Crystal; Space group; Functional; Enthalpy of formation [eV per atom]
Zr3Sc2S9; R-3m; r²SCAN+rVV10; -1.93
Ta4PbC2PS2; P-6m2; DFT (r2SCAN); -0.88
Ir2La2O7; Imma; DFT (r2SCAN); -2.19
IrTbP; I4_1md; DFT (r2SCAN); -1.36
Hg2K12AsTe5; R-3m; r²SCAN+rVV10; -1.00
SnHfO3; R-3; DFT (r2SCAN); -2.75
Mo2W2CrO15; P-1; r²SCAN+rVV10; -2.08
BaMnS2O8; P321; r²SCAN+U; -2.18
SnSr3NaSe3; I-43m; DFT (r2SCAN); -1.79
V2Ta7KC9; P4/mmm; DFT (r2SCAN); -0.49
CsGeOF; Pna2_1; hybrid DFT (HSE06); -1.96
Sn2Cu5Mn; Amm2; DFT (r2SCAN); 0.02
Ge4Se7F2; C2; r²SCAN+rVV10; -0.70
MoNbInO7; P-3; r²SCAN+rVV10; -2.29
Hf3GaGd2N3; C2/m; DFT (r2SCAN); -1.45
Cr2Ta5C5; I4/mmm; DFT (r2SCAN); -0.55